{"formula": "gas-phase dissociative electron attachment e⁻ + SeMe(NEt2) → SeMe + NEt2⁻", "xc": "PBE0-D3(BJ)//ωB97X-D3(BJ)", "remark": "not checked against measurements", "thermochemical threshold energy at 0 K [eV]": 1.34}
{"formula": "the gas-phase dissociative ionization e⁻ + CoCp(C2H4) → Co(C2H4)⁺ + Cp + 2 e⁻", "xc": "CCSD(T)//ωB97X-D3(BJ)", "remark": "not checked against measurements; spin-contaminated", "thermochemical threshold energy at 0 K [eV]": 10.52}
{"formula": "gas-phase dissociative electron attachment e⁻ + Te(NH2)(NHtBu) → Te(NH2)⁻ + NHtBu", "xc": "CCSD(T)//ωB97X-D3(BJ)", "remark": "not checked against measurements", "thermochemical threshold energy at 0 K [eV]": 0.59}
{"formula": "gas-phase dissociative ionization e⁻ + Fe(iPr-amd)2 → Fe(iPr-amd) + iPr-amd⁺ (rearranged) + 2 e⁻", "case": "iPr-amd: N,N'-diisopropylacetamidinato", "xc": "PBE0-D3(BJ)//ωB97X-D3(BJ)", "remark": "not checked against measurements; a ground state's spin is unsure", "thermochemical threshold energy at 0 K [eV]": 9.79}
{"formula": "gas-phase dissociative ionization e⁻ + Ni(allyl)(hfac) → Ni(hfac) + allyl⁺ + 2 e⁻", "case": "hfac: hexafluoroacetylacetonato", "xc": "r2SCAN-D4//ωB97X-D3(BJ)", "remark": "not checked against measurements", "thermochemical threshold energy at 0 K [eV]": 11.18}
{"formula": "gas-phase dissociative ionization e⁻ + Rh(NMe2)2 → Rh(NMe2) + NMe2⁺ (rearranged) + 2 e⁻", "xc": "CCSD(T)//ωB97X-D3(BJ)", "remark": "not checked against measurements", "thermochemical threshold energy at 0 K [eV]": 8.71}
{"formula": "gas-phase dissociative electron attachment e⁻ + SbH2(OtBu) → SbH(OtBu)⁻ + H", "xc": "PBE0-D3(BJ)//ωB97X-D3(BJ)", "remark": "not checked against measurements", "thermochemical threshold energy at 0 K [eV]": 1.40}
{"formula": "gas-phase dissociative electron attachment e⁻ + Hf(SiH3)(NMe2)3 → Hf(NMe2)3⁻ + SiH3", "xc": "ωB97M-V//ωB97X-D3(BJ)", "remark": "not checked against measurements", "thermochemical threshold energy at 0 K [eV]": 3.09}
{"formula": "gas-phase dissociative ionization e⁻ + MgPhCl → MgPh⁺ + Cl + 2 e⁻", "xc": "CCSD(T)//ωB97X-D3(BJ)", "remark": "not checked against measurements", "thermochemical threshold energy at 0 K [eV]": 11.45}
{"formula": "gas-phase dissociative ionization e⁻ + SePhCl → SeCl + Ph⁺ + 2 e⁻", "xc": "PBE0-D3(BJ)//ωB97X-D3(BJ)", "remark": "not checked against measurements", "thermochemical threshold energy at 0 K [eV]": 11.31}
{"formula": "gas-phase dissociative ionization e⁻ + Ru(CO)(tBu-dad) → Ru(CO)⁺ + tBu-dad + 2 e⁻", "case": "tBu-dad: 1,4-di-tert-butyl-1,4-diazabutadiene", "xc": "ωB97M-V//ωB97X-D3(BJ)", "remark": "not checked against measurements; far from the other functionals; a ground state's spin is unsure", "thermochemical threshold energy at 0 K [eV]": 9.84}
{"formula": "gas-phase dissociative ionization e⁻ + LaCl2(OEt) → LaCl(OEt)⁺ + Cl + 2 e⁻", "xc": "r2SCAN-D4//ωB97X-D3(BJ)", "remark": "not checked against measurements", "thermochemical threshold energy at 0 K [eV]": 10.51}
{"formula": "gas-phase dissociative electron attachment e⁻ + VO(OEt)3 → V(OEt)3 + O⁻", "xc": "ωB97M-V//ωB97X-D3(BJ)", "remark": "not checked against measurements", "thermochemical threshold energy at 0 K [eV]": 4.34}
{"formula": "the gas-phase dissociative electron attachment e⁻ + MoCl5(thf) → MoCl4(thf)⁻ + Cl", "case": "thf: tetrahydrofuran", "xc": "ωB97M-V//ωB97X-D3(BJ)", "remark": "not checked against measurements; far from the other functionals", "thermochemical threshold energy at 0 K [eV]": -1.14}
{"formula": "the gas-phase dissociative electron attachment e⁻ + TeMePh → TeMe⁻ + Ph", "xc": "CCSD(T)//ωB97X-D3(BJ)", "remark": "not checked against measurements", "thermochemical threshold energy at 0 K [eV]": 1.03}
{"formula": "gas-phase ion-pair formation e⁻ + Co(C2Me2)(CO)2(NO) → Co(C2Me2)(CO)2⁺ + NO⁻ + e⁻", "case": "C2Me2: 2-butyne", "xc": "r2SCAN-D4//ωB97X-D3(BJ)", "remark": "not checked against measurements", "thermochemical threshold energy at 0 K [eV]": 8.71}
{"formula": "gas-phase ion-pair formation e⁻ + ZnEt(iPr) → ZnEt⁻ + iPr⁺ + e⁻", "xc": "CCSD(T)//ωB97X-D3(BJ)", "remark": "not checked against measurements", "thermochemical threshold energy at 0 K [eV]": 9.35}
{"formula": "gas-phase dissociative ionization e⁻ + Cu(acac)(NMe3) → Cu(acac)⁺ + NMe3 + 2 e⁻", "case": "acac: acetylacetonato", "xc": "PBE0-D3(BJ)//ωB97X-D3(BJ)", "remark": "not checked against measurements; the double hybrid and the other functionals disagree", "thermochemical threshold energy at 0 K [eV]": 8.75}
{"formula": "e⁻ + BCl₂(hmds) → BCl₂ + hmds⁻ (gas-phase DEA)", "case": "hmds: bis(trimethylsilyl)amido", "xc": "PBE0-D3(BJ)//ωB97X-D3(BJ)", "remark": "not checked against measurements", "thermochemical threshold energy at 0 K [eV]": 3.02}
{"formula": "gas-phase dissociative ionization e⁻ + S(NEt2)2 → S(NEt2) + NEt2⁺ (rearranged) + 2 e⁻", "xc": "ωB97M-V//ωB97X-D3(BJ)", "remark": "not checked against measurements", "thermochemical threshold energy at 0 K [eV]": 7.08}
{"formula": "electron-induced dipolar dissociation of gaseous HfCl₃(NCO) into Cl⁻ and HfCl₂(NCO)⁺", "xc": "CCSD(T)//ωB97X-D3(BJ)", "remark": "not checked against measurements", "thermochemical threshold energy at 0 K [eV]": 9.30}
{"formula": "the gas-phase dissociative ionization e⁻ + Ti(NMe2)2(OH) → Ti(NMe2)(OH) + NMe2⁺ (rearranged) + 2 e⁻", "xc": "r2SCAN-D4//ωB97X-D3(BJ)", "remark": "not checked against measurements", "thermochemical threshold energy at 0 K [eV]": 9.45}
{"formula": "gas-phase dissociative ionization e⁻ + Hf(NH2)(NMe2)3 → Hf(NH2)(NMe2)2 + NMe2⁺ (rearranged) + 2 e⁻", "xc": "PBE0-D3(BJ)//ωB97X-D3(BJ)", "remark": "not checked against measurements", "thermochemical threshold energy at 0 K [eV]": 9.78}
{"formula": "gas-phase dissociative ionization e⁻ + Ti(CH2tBu)Cl3 → TiCl3⁺ + CH2tBu + 2 e⁻", "xc": "B2GP-PLYP-D3(BJ)//ωB97X-D3(BJ)", "remark": "not checked against measurements", "thermochemical threshold energy at 0 K [eV]": 11.07}
{"formula": "gas-phase ion-pair formation e⁻ + CrCp(CO)(NO) → CrCp(CO)⁺ + NO⁻ + e⁻", "xc": "r2SCAN-D4//ωB97X-D3(BJ)", "remark": "not checked against measurements", "thermochemical threshold energy at 0 K [eV]": 9.17}
{"formula": "gas-phase dissociative electron attachment e⁻ + S(NHMe)(NEtMe) → S(NEtMe) + NHMe⁻", "xc": "ωB97M-V//ωB97X-D3(BJ)", "remark": "not checked against measurements", "thermochemical threshold energy at 0 K [eV]": 1.87}
{"formula": "the gas-phase dissociative electron attachment e⁻ + La(NMe2)2(OH) → La(NMe2)2 + OH⁻", "xc": "PBE0-D3(BJ)//ωB97X-D3(BJ)", "remark": "not checked against measurements", "thermochemical threshold energy at 0 K [eV]": 3.41}
{"formula": "gas-phase ion-pair formation e⁻ + SiF2(NMe2) → SiF2⁻ + NMe2⁺ (rearranged) + e⁻", "xc": "B2GP-PLYP-D3(BJ)//ωB97X-D3(BJ)", "remark": "not checked against measurements", "thermochemical threshold energy at 0 K [eV]": 7.57}
{"formula": "the gas-phase dissociative electron attachment e⁻ + Zn(dmp)2 → Zn(dmp) + dmp⁻", "case": "dmp: 3-dimethylaminopropyl", "xc": "PBE0-D3(BJ)//ωB97X-D3(BJ)", "remark": "not checked against measurements", "thermochemical threshold energy at 0 K [eV]": 3.30}
{"formula": "gas-phase dissociative ionization e⁻ + V(NMe2) → V + NMe2⁺ (rearranged) + 2 e⁻", "xc": "PBE0-D3(BJ)//ωB97X-D3(BJ)", "remark": "not checked against measurements; a ground state's spin is unsure", "thermochemical threshold energy at 0 K [eV]": 9.19}
{"formula": "gas-phase dissociative ionization e⁻ + MnCp(CO)(NH3) → Mn(CO)(NH3)⁺ + Cp + 2 e⁻", "xc": "r2SCAN-D4//ωB97X-D3(BJ)", "remark": "not checked against measurements; a ground state's spin is unsure", "thermochemical threshold energy at 0 K [eV]": 9.09}
{"formula": "gas-phase dissociative electron attachment e⁻ + SiCl(OMe)3 → Si(OMe)3⁻ + Cl", "xc": "CCSD(T)//ωB97X-D3(BJ)", "remark": "not checked against measurements", "thermochemical threshold energy at 0 K [eV]": 3.75}